Task: estimate the r2SCAN result for Cu5Zn2Ga [I4/mmm, #139].
Answer: density of states within about 0.4 eV of the Fermi level 0.263 states/eV per atom

Q: What does LDA give for PtNi6Ge [P-6m2, #187]?
A: The density of states within about 0.4 eV of the Fermi level is 1.531 states/eV per atom, the spin polarisation near the Fermi level is -9.86 % and the largest spin moment on one atom is 0.175 μB.

Q: What does OFR2 give for VNi [Pnma, #62]?
A: The density of states within about 0.4 eV of the Fermi level is 1.021 states/eV per atom.

Q: What does PBEsol give for a neutral Au-on-Ga antisite defect in SrMg2AuGa [I4mm, #107] (periodic cell with 25 atoms)?
A: The density of states within about 0.4 eV of the Fermi level is 0.534 states/eV per atom.

Task: estimate the HSE06 result for a neutral Rh vacancy (next to 8 Pt and 4 Rh) in Rh3Pt5 [C2] (32-atom cell).
Answer: density of states within about 0.4 eV of the Fermi level 1.046 states/eV per atom

Q: What does r2SCAN give for a neutral vacancy on the Pd sublattice (site 1 of 4) in TaPd9Zn2 [P4/mmm, #123] (periodic cell with 48 atoms)?
A: The density of states within about 0.4 eV of the Fermi level is 0.669 states/eV per atom.

Q: What does SCAN+rVV10 give for Ta on the In site (6-fold site) in Pt2In3 [P-3m1, #164] (site fraction 1/18)?
A: The density of states within about 0.4 eV of the Fermi level is 0.270 states/eV per atom.

Task: estimate the PBEsol result for Sc on the Al site (site 2 of 5) in TiAl3 [I4/mmm, #139] (8.33% Sc doping).
Answer: density of states within about 0.4 eV of the Fermi level 0.536 states/eV per atom